1. cubic Y2O3, vacant Y site, charge +2, spin 3/2, on the Y site with 6 O at a mean 2.28 Å, about C2 symmetry, nucleus: Y with 6 O at 2.22 to 2.32 Å, 2.29 Å from the atom with the most spin, mean of 2 alike: PBEsol on HSE06 geometries (remark: the state is in doubt; the ground state is unsure; the isotropic part lacks core polarization) isotropic part of the ⁸⁹Y hyperfine tensor 1.90 MHz, ⁸⁹Y dipolar hyperfine coupling constant T (A∥ = A_iso + 2T) 0.06 MHz